Computed values

r²SCAN-D4/SMD//B3LYP-D4 with 12 explicit outer waters predicts that the ligand substitution [Ni(H2O)6]²⁺ + HPO4²⁻ ⇄ [Ni(HPO4)(H2O)5]⁰ + H2O in aqueous medium (ligand, in any protonation state: phosphate) (remark: the same calculation in ωB97M-V/SMD missed its lab check; the method's mean absolute error on like measurements is 1.9 log units) has a log10 K_assoc at T = 25 °C of 5.4. r²SCAN-D4/SMD//B3LYP-D4 with no outer waters predicts that the formation of [Al(NO2)(H2O)5]²⁺ from [Al(H2O)6]³⁺ and NO2⁻ in aqueous solution with release of H2O (ligand, in any protonation state: nitrite) (remark: the same calculation in ωB97M-V/SMD missed its lab check; the method's mean absolute error on like measurements is 8.8 log units) has a log10 K_assoc at T = 25 °C of 7.3. PBE0-D3(BJ)/SMD//B3LYP-D4 with 12 explicit outer waters predicts that the conversion of [Cu(H2O)6]²⁺ to dissolved [Cu(C4H4O6)(H2O)3] in water with uptake of one C4H4O6²⁻ and loss of 3 H2O (ligand, in any protonation state: L-tartrate) (remark: the same calculation in ωB97M-V/SMD missed its lab check; the method's mean absolute error on like measurements is 2.2 log units) has a log10 K_assoc at T = 25 °C of 10.8. ωB97M-V/SMD//B3LYP-D4 with no outer waters gives the formation of [Fe(HS)(H2O)5]²⁺ from [Fe(H2O)6]³⁺ and HS⁻ in aqueous solution with release of H2O (ligand, in any protonation state: sulfide) (remark: this method missed its lab check; the method's mean absolute error on like measurements is 8.1 log units) a log10 K_assoc at T = 25 °C of 21.1 and a standard Gibbs energy of reaction (Δ_rG°) at 25 °C of -120.5 kJ/mol. ωB97M-V/SMD//B3LYP-D4 with no outer waters gives [Zn(H2O)6]²⁺ + C2H3N4⁻ = [Zn(C2H3N4)(H2O)5]⁺ + H2O (aqueous) (ligand, in any protonation state: 3-amino-1,2,4-triazole) (remark: this method missed its lab check; the method's mean absolute error on like measurements is 8.1 log units) a log10 K_assoc at T = 25 °C of 8.7 and a standard Gibbs energy of reaction (Δ_rG°) at 25 °C of -49.4 kJ/mol. ωB97M-V/C-PCM//B3LYP-D4 with no outer waters gives the aqueous equilibrium [Ru(H2O)6]³⁺ + HO2⁻ ⇌ [Ru(HO2)(H2O)5]²⁺ + H2O (ligand, in any protonation state: peroxide) (remark: the same calculation in ωB97M-V/SMD missed its lab check) a log10 K_assoc at T = 25 °C of 42.7. PBE0-D3(BJ)/SMD//B3LYP-D4 with 12 explicit outer waters gives the formation of [In(C3H5O3)(H2O)4]²⁺ and 2 H2O from [In(H2O)6]³⁺ and C3H5O3⁻ in aqueous solution (ligand, in any protonation state: L-lactate) (remark: the same calculation in ωB97M-V/SMD missed its lab check; the method's mean absolute error on like measurements is 2.2 log units) a log10 K_assoc at T = 25 °C of 5.9. r²SCAN-D4/SMD//B3LYP-D4 with no outer waters predicts that the aqueous equilibrium [Co(H2O)6]²⁺ + C2H3N3 ⇌ [Co(C2H3N3)(H2O)5]²⁺ + H2O (ligand, in any protonation state: 1,2,4-triazole) (remark: the same calculation in ωB97M-V/SMD missed its lab check; the method's mean absolute error on like measurements is 8.8 log units) has a log10 K_assoc at T = 25 °C of 2.1. PBE0-D3(BJ)/SMD//B3LYP-D4 with 12 explicit outer waters gives the formation of [Ce(HO2)2(H2O)5]²⁺ and 2 H2O from [Ce(HO2)(H2O)7]³⁺ and HO2⁻ in aqueous solution (ligand, in any protonation state: peroxide) (remark: the same calculation in ωB97M-V/SMD missed its lab check; the method's mean absolute error on like measurements is 2.2 log units) a log10 K_assoc at T = 25 °C of 13.6. ωB97M-V/SMD//B3LYP-D4 with 12 explicit outer waters gives the formation of [Ga(C2H3N3)(OH)(H2O)4]²⁺ from [Ga(H2O)6]³⁺ and C2H2N3⁻ in aqueous solution with release of H2O (ligand, in any protonation state: 1,2,4-triazole) (remark: this method missed its lab check; the method's mean absolute error on like measurements is 1.8 log units) a log10 K_assoc at T = 25 °C of 8.5 and a standard Gibbs energy of reaction (Δ_rG°) at 25 °C of -48.8 kJ/mol. ωB97M-V/SMD//B3LYP-D4 with 12 explicit outer waters predicts that the conversion of [Ba(H2O)9]²⁺ to [BaF(H2O)7]⁺ in water by uptake of one F⁻ ion and loss of 2 H2O (remark: this method missed its lab check; the method's mean absolute error on like measurements is 1.8 log units) has a log10 K_assoc at T = 25 °C of 0.1 and a standard Gibbs energy of reaction (Δ_rG°) at 25 °C of -0.8 kJ/mol. r²SCAN-D4/SMD//B3LYP-D4 with no outer waters predicts that the substitution of H2O in [Zn(H2O)6]²⁺ by F⁻ to give [ZnF(H2O)5]⁺ in water (remark: the same calculation in ωB97M-V/SMD missed its lab check; the method's mean absolute error on like measurements is 8.8 log units) has a log10 K_assoc at T = 25 °C of 14.2. ωB97M-V/C-PCM//B3LYP-D4 with no outer waters predicts that the addition of NH2OH to [Sn(H2O)5]²⁺ to form [Sn(NH2OH)(H2O)5]²⁺ in aqueous solution (ligand, in any protonation state: hydroxylamine) (remark: the same calculation in ωB97M-V/SMD missed its lab check) has a log10 K_assoc at T = 25 °C of 7.4. ωB97M-V/SMD//B3LYP-D4 with no outer waters predicts that [Fe(H2O)6]³⁺(aq) + C3H5NO2S²⁻(aq) ⇌ [Fe(C3H5NO2S)(H2O)3]⁺(aq) + 3 H2O (ligand, in any protonation state: L-cysteinate) (remark: this method missed its lab check; the method's mean absolute error on like measurements is 8.1 log units; a ligand is largely a radical, so the oxidation state is only formal) has a log10 K_assoc at T = 25 °C of 44.6 and a standard Gibbs energy of reaction (Δ_rG°) at 25 °C of -254.4 kJ/mol. PBE0-D3(BJ)/SMD//B3LYP-D4 with no outer waters gives the aqueous equilibrium [Fe(H2O)6]³⁺ + C3H6NO2⁻ ⇌ [Fe(C3H7NO2)(OH)(H2O)4]²⁺ + H2O (ligand, in any protonation state: β-alaninate) (remark: the same calculation in ωB97M-V/SMD missed its lab check; the method's mean absolute error on like measurements is 8.8 log units) a log10 K_assoc at T = 25 °C of 26.6. r²SCAN-D4/SMD//B3LYP-D4 with 12 explicit outer waters predicts that the aqueous equilibrium [Al(H2O)6]³⁺ + H3SiO4⁻ ⇌ [Al(H3SiO4)(H2O)5]²⁺ + H2O (ligand, in any protonation state: silicate) (remark: the same calculation in ωB97M-V/SMD missed its lab check; the method's mean absolute error on like measurements is 1.9 log units) has a log10 K_assoc at T = 25 °C of 3.1. ωB97M-V/SMD//B3LYP-D4 with 12 explicit outer waters gives the aqueous equilibrium [Cu(NH3)2]⁺ + NH3 + H2O ⇌ [Cu(NH3)3(H2O)]⁺ (remark: this method missed its lab check; the method's mean absolute error on like measurements is 1.8 log units) a log10 K_assoc at T = 25 °C of 2.1 and a standard Gibbs energy of reaction (Δ_rG°) at 25 °C of -11.8 kJ/mol. ωB97M-V/SMD//B3LYP-D4 with 12 explicit outer waters predicts that the reaction [IrCl2(H2O)4]⁺ + Cl⁻ ⇌ [IrCl3(H2O)3] + H2O in aqueous solution (remark: this method missed its lab check; the method's mean absolute error on like measurements is 1.8 log units) has a log10 K_assoc at T = 25 °C of 2.8 and a standard Gibbs energy of reaction (Δ_rG°) at 25 °C of -15.7 kJ/mol. r²SCAN-D4/SMD//B3LYP-D4 with no outer waters predicts that [Fe(CH3N5)(OH)(H2O)4]²⁺ + CH2N5⁻ = [Fe(CH3N5)2(OH)2(H2O)2]⁺ + H2O (aqueous) (ligand, in any protonation state: 5-aminotetrazolate) (remark: the same calculation in ωB97M-V/SMD missed its lab check; the method's mean absolute error on like measurements is 8.8 log units) has a log10 K_assoc at T = 25 °C of 10.2. r²SCAN-D4/SMD//B3LYP-D4 with 12 explicit outer waters gives the aqueous equilibrium [Ba(H2O)9]²⁺ + HPO4²⁻ ⇌ [Ba(HPO4)(H2O)7] + 2 H2O (ligand, in any protonation state: phosphate) (remark: the same calculation in ωB97M-V/SMD missed its lab check; the method's mean absolute error on like measurements is 1.9 log units) a log10 K_assoc at T = 25 °C of -1.1. ωB97M-V/C-PCM//B3LYP-D4 with no outer waters predicts that the aqueous equilibrium [ZnCl3(H2O)]⁻ + Cl⁻ ⇌ [ZnCl4]²⁻ + H2O (remark: the same calculation in ωB97M-V/SMD missed its lab check) has a log10 K_assoc at T = 25 °C of 3.9. ωB97M-V/SMD//B3LYP-D4 with 12 explicit outer waters predicts that the aqueous-phase ligand substitution [Ni(H2O)6]²⁺ + C5H10NO2S⁻ → [Ni(C5H10NO2S)(H2O)3]⁺ + 3 H2O (ligand, in any protonation state: L-methioninate) (remark: this method missed its lab check; the method's mean absolute error on like measurements is 1.8 log units) has a log10 K_assoc at T = 25 °C of 9.6 and a standard Gibbs energy of reaction (Δ_rG°) at 25 °C of -55.0 kJ/mol. ωB97M-V/SMD//B3LYP-D4 with no outer waters gives the aqueous equilibrium [Co(HO2)2(H2O)3] + HO2⁻ ⇌ [Co(HO2)3(H2O)3]⁻ (ligand, in any protonation state: peroxide) (remark: this method missed its lab check; the method's mean absolute error on like measurements is 8.1 log units) a log10 K_assoc at T = 25 °C of 6.1 and a standard Gibbs energy of reaction (Δ_rG°) at 25 °C of -34.9 kJ/mol. r²SCAN-D4/SMD//B3LYP-D4 with 12 explicit outer waters predicts that the aqueous equilibrium [PbCl2(H2O)] + Cl⁻ ⇌ [PbCl3(H2O)]⁻ (remark: the same calculation in ωB97M-V/SMD missed its lab check; the method's mean absolute error on like measurements is 1.9 log units) has a log10 K_assoc at T = 25 °C of -1.8.